{"compound": "Mo3Al2C(110) [P4132] contact on CdS(110) [F-43m]", "method": "r2SCAN+rVV10 with HSE06 band edges", "remark": "this method failed a lab check: a barrier's change between two metals on one substrate", "electron barrier [eV]": -0.05, "hole barrier [eV]": 2.16}
{"compound": "Zn in place of Ga at the interface of Pt(311) on GaN(10-10)", "system": "2.02×10¹⁴ per cm²", "method": "HSE", "remark": "this method puts another site lower; an idealized interface; the same calculation in r2SCAN failed its lab check on Si and Ge", "electron barrier [eV]": 2.24, "hole barrier [eV]": 0.95}
{"compound": "ScB12 contact on SiGe(110)", "method": "r2SCAN with HSE06 band edges", "remark": "this method failed its lab check", "electron barrier [eV]": 0.56, "hole barrier [eV]": 0.47}
{"compound": "RhGe on InP(001)", "method": "r2SCAN with HSE06 band edges", "remark": "this method failed a lab check: a barrier's change between two contacts on one III–V crystal; this method failed a lab check: a barrier's change between two nitrides or other such compounds on Si or Ge", "electron barrier [eV]": 0.45, "hole barrier [eV]": 0.89}
{"compound": "HfSi contact on CdSe(0001)", "method": "r2SCAN with HSE06 band edges", "remark": "this method failed a lab check: a barrier's change between two contacts on one III–V crystal; this method failed a lab check: a barrier's change between two nitrides or other such compounds on Si or Ge", "electron barrier [eV]": -0.58, "hole barrier [eV]": 1.99}
{"compound": "Sc5Sn3 on 6H-SiC(000-1)", "method": "r2SCAN with HSE06 band edges", "remark": "this method failed its lab check", "electron barrier [eV]": 0.80, "hole barrier [eV]": 2.11}
{"compound": "NiAl contact on H-terminated diamond(111)", "method": "r2SCAN with HSE06 band edges", "remark": "this method failed its lab check", "electron barrier [eV]": 4.78, "hole barrier [eV]": 0.52}
{"compound": "Hf5Ga3 on Si(111)", "method": "r2SCAN with HSE06 band edges", "remark": "this method failed its lab check", "electron barrier [eV]": 0.44, "hole barrier [eV]": 0.68}
{"compound": "Ti2AlC contact on BAs(110)", "method": "r2SCAN with HSE06 band edges", "remark": "this method failed a lab check: a barrier's change between two contacts on one III–V crystal; this method failed a lab check: a barrier's change between two nitrides or other such compounds on Si or Ge", "electron barrier [eV]": 1.26, "hole barrier [eV]": 0.50}
{"compound": "PrCd(100) [Pm-3m] contact on Mg3P2(100) [Ia-3]", "method": "r2SCAN+rVV10 with HSE06 band edges", "remark": "this method failed a lab check: a barrier's change between two metals on one substrate; 4f levels left out", "electron barrier [eV]": 0.62, "hole barrier [eV]": 1.61}
{"compound": "C49-TiSi2 contact on Si(110), with Se segregation", "method": "r2SCAN with HSE06 band edges", "remark": "this method failed its lab check", "electron barrier [eV]": 0.36, "hole barrier [eV]": 0.76}
{"compound": "Nb3Te(100) [Pm-3n] contact on NdBO3(100) [Pnma]", "method": "r2SCAN+rVV10 with HSE06 band edges", "remark": "this method failed a lab check: a barrier's change between two metals on one substrate; 4f levels left out", "electron barrier [eV]": 2.19, "hole barrier [eV]": 4.24}
{"compound": "Se_As substitutional defect at the interface between Pt(001) and GaAs(001)", "system": "1.56×10¹⁴/cm²", "method": "r²SCAN", "remark": "a lone dopant may differ; an idealized interface; this method failed its lab check on Si and Ge", "electron barrier [eV]": 0.59, "hole barrier [eV]": 0.37}
{"compound": "LaTe contact on SiGe(001)", "method": "r2SCAN with HSE06 band edges", "remark": "this method failed its lab check", "electron barrier [eV]": 0.60, "hole barrier [eV]": 0.44}
{"compound": "LaTe contact on Cd2SeTe(001)", "method": "r2SCAN with HSE06 band edges", "remark": "this method failed its lab check", "electron barrier [eV]": -0.33, "hole barrier [eV]": 1.42}
{"compound": "a-La2Si2O7/Si interface", "method": "r2SCAN with hybrid band edges", "remark": "a learned potential made the glass; this method failed its lab check", "electron barrier [eV]": 2.336, "hole barrier [eV]": 3.301}
{"compound": "P63/mmc Ho(10-11) on P3221 CaIr2P2(10-10)", "method": "r2SCAN+rVV10 with HSE06 band edges", "remark": "this method failed a lab check: a barrier's change between two metals on one substrate; 4f levels left out", "electron barrier [eV]": 0.39, "hole barrier [eV]": 0.28}
{"compound": "Ni(111) [Fm-3m] contact on Ga2O3(0001) [R-3c]", "method": "r2SCAN+rVV10 with HSE06 band edges", "remark": "this method failed a lab check: a barrier's change between two metals on one substrate", "electron barrier [eV]": 1.62, "hole barrier [eV]": 3.01, "experiment": "Ni on Ga2O3 (β): Schottky barrier for electrons = 1.35 eV (film, (001) face, I-V thermionic emission fit)"}
{"compound": "ScPd contact on ZnO(0001)", "method": "r2SCAN with HSE06 band edges", "remark": "this method failed its lab check", "electron barrier [eV]": -0.87, "hole barrier [eV]": 3.37}
{"compound": "CuTe contact on CdSe(10-10)", "method": "r2SCAN with HSE06 band edges", "remark": "this method failed its lab check", "electron barrier [eV]": 0.44, "hole barrier [eV]": 0.97}
{"compound": "I4/mmm WSi2(001) on Fm-3m BaTe(100)", "method": "r2SCAN+rVV10 with HSE06 band edges", "remark": "this method failed a lab check: a barrier's change between two metals on one substrate", "electron barrier [eV]": 0.77, "hole barrier [eV]": 1.27}
{"compound": "NdZn(110) [Pm-3m] contact on CuAlTe2(110) [I-42d]", "method": "r2SCAN+rVV10 with HSE06 band edges", "remark": "this method failed a lab check: a barrier's change between two metals on one substrate; 4f levels left out", "electron barrier [eV]": 0.98, "hole barrier [eV]": 1.13}
{"compound": "MoSe2 monolayer/Al(110) interface", "method": "r2SCAN+rVV10 with HSE06 band edges", "remark": "this method failed a lab check: a barrier's change between two contacts, against spectra", "electron barrier [eV]": 0.553, "hole barrier [eV]": 1.252}
{"compound": "a-Hf0.8Mg0.2O1.8/MoSe2 monolayer interface", "method": "r2SCAN with hybrid band edges", "remark": "a learned potential made the glass; this method failed its lab check", "electron barrier [eV]": 2.124, "hole barrier [eV]": 2.266}